DFT results

## H-covered GaN(0001)-2×2 with N adatoms, reaction GaCH3(g) → GaCH3* (adsorption of a growth species), 1.05 nm² cell
HSE06-D3(BJ)//r2SCAN+rVV10 results
remark: not checked against measurements; a bond of the slab itself opens
E_ad (< 0 for a bound adsorbate): -2.58 eV

## AlN(11-20) (clean surface), reaction AlCH3(g) → AlCH3* (adsorption of a growth species), A_cell = 1.07 nm²
HSE06-D3(BJ)//r2SCAN+rVV10 results
remark: not checked against measurements
adsorption energy (negative if bound): -3.19 eV